DFT results

A (1 1 1)-oriented surface of monoclinic ordered Ba1.5Sr0.5Si (No. 11) was studied in PBEsol, where its surface energy equals 0.54 J m-2.
A (0 2 1)-oriented surface of monoclinic TiSi39C40 (No. 8) was studied in r²SCAN (remark: may be polar), where its surface energy equals 3.52 J m-2.
Within r²SCAN, a (1 3 0)-oriented surface of monoclinic PbY8Ta3O21 (No. 5) is found to have a surface energy of 1.17 J m-2.
The (331) surface of AgMg26Se26I (F-43m) was studied in r²SCAN (remark: may be polar), where its surface energy equals 0.65 J m-2.
Within r²SCAN, a (1 0 0)-oriented surface of orthorhombic La2MgO4 (No. 55) is found to have a surface energy of 0.69 J m-2.
A (1 1 1)-oriented surface of cubic LiPd2Sn (No. 225) was studied in r²SCAN, where its surface energy equals 1.02 J m-2.
A (2 1 0)-oriented surface of cubic ordered Zr0.5Ti0.5Zn2 (No. 216) was studied in r²SCAN, where its surface energy equals 1.84 J m-2.
A (0 0 1)-oriented surface of orthorhombic Ti5TaAlSnO (No. 31) was studied in PBEsol, where its surface energy equals 1.94 J m-2.